First-principles data

According to SCAN+rVV10, VTaRh6 [P4/mmm] (remark: doubtful: it includes the strain energy of another functional's geometry) has an energy of formation of -0.55 eV per atom.
According to MACE-MPA-0 (machine-learned potential), CaRh2Ge2 [I4/mmm] has an energy of formation of -0.82 eV per atom.